Calculated properties

Compound & Symmetry & Method & Result \\
\hline
FeCrAs$_{2}$ & P2$_{1}$/m & r2SCAN & volume 15.5 Å³ per atom \\
AgCsCl$_{2}$ & C2/c & r2SCAN+rVV10 & magnetic moment 0.00 μB per atom \\